Calculated properties

compound & case & functional & remark & result \\
\hline
germanium & F_i-As_Ge, experimental lattice constants, q = 0, C_3v point group & DFT (r2SCAN) & the cell may be too small & shortest F–Ge bond length at the defect (64-site supercell, single k-point) 1.999 angstrom; total spin moment m_spin 0 μ_B \\
gallium mononitride & F_i-Ge_Ga, q = 0, point group Cs & DFT (r2SCAN) & further local modes may be missing & bond length r(F–Ge) in the defect centre 1.946 angstrom; total spin moment m_spin 0 μ_B \\